[GeCl$_{3}$(OH)$_{3}$]²⁻ in aqueous solution, octahedral, spin multiplicity 1 by ωB97M-V/SMD//B3LYP-D4 with no outer waters → germanium–chlorine Wiberg bond order (WBO) 0.52, Ge–OH Wiberg bond index 0.62